Within r²SCAN, a Zn atom (bonded to 5 O; 2.70 Å from the defect) at an O vacancy with one H 2.9 Å away (charge -1; as H on metal; the missing O was bonded to 1 Ga and 2 Zn; the metals nearest to the vacant site are Ga at 1.5 Å, Zn at 1.7 Å, Zn at 1.8 Å, Zn at 2.7 Å and Ga at 3.3 Å) in amorphous In-Ga-Zn oxide (In:Ga:Zn = 1:3:6) (remark: not checked against measurements; a learned potential made the glass; metals trap two of the electrons, and in HSE06 such forms are almost never as stable as charge +1; without the cell's charged background, about 0.2 eV higher per unit of positive charge; with the core hole its sign may differ) is found to have an initial-state Zn 1s binding-energy shift (relative to its element's mean in the defect-free film) of -0.23 eV and an initial-state Zn 1s binding-energy shift (relative to the same atom without the defect) of 0.21 eV.
Within r²SCAN, a Zn atom (bonded to 4 O; 2.50 Å from the defect) at interstitial H (charge +1; as a hydroxyl; nearest metals Zn at 2.4 Å, Zn at 2.4 Å, Zn at 2.5 Å, Zn at 2.6 Å and Zn at 2.7 Å) in amorphous indium zinc oxide with an atomic In:Zn ratio of 1:5 (remark: not checked against measurements; a learned potential made the glass; includes a lasting rearrangement of the glass; without the cell's charged background, about 0.2 eV higher per unit of positive charge; with the core hole its sign may differ) is found to have an initial-state Zn 1s binding-energy shift (relative to its element's mean in the defect-free film) of 0.16 eV and an initial-state Zn 1s binding-energy shift (relative to the same atom without the defect) of 0.01 eV.